{"compound": "oxygen interstitial near the heterointerface of an amorphous HfO₂ film on amorphous In₂O₃", "system": "1.7 Å into the amorphous HfO2 from interface 2, bonded to 2 In + 1 O at charge +2, bonded to 2 Hf + 1 In at charge -2", "method": "HISS", "remark": "one site in one model; a metastable level in HSE06; the defect moves or rebonds away from this site; not converged with the cell's size; the same calculation in HSE06 missed its lab check", "transition level above valence band of amorphous In2O3 (0/-1) [eV]": 2.42}